Crystal; Case; Method; Remark; Overall free-energy barrier ΔG‡ (25 °C, largest climb from the reactants or any earlier minimum) [kJ/mol]; Decadic logarithm of the Eyring–Polanyi rate per bond in s⁻¹ at 25 °C with etchant at 1 mol dm⁻³
aqueous cleavage of the Si-O bond of SiF3-OSO2OH (a cluster model of SiO2 in sulfuric acid) by HF2⁻; 3 extra explicit H2O, [etchant] = 1 M, associative pathway; LC-ωPBE-D3(BJ)/SMD//B3LYP-D4; this method missed its lab check; 23.8; 8.6